Simulation summary

formula	space group	system	functional	smallest principal electron effective mass (G₀W₀) [mₑ]	largest principal electron effective mass (G₀W₀) [mₑ]	assured electron density-of-states effective mass (G0W0) [mₑ]	G0W0 Fermi surface complexity factor for electrons	assured N_v*K* for electrons from one-shot GW
BiKMg	P4/nmm, tetragonal	start: r²SCAN, carriers: electrons	G0W0 from r²SCAN	0.08	0.10	0.08	0.9	0.9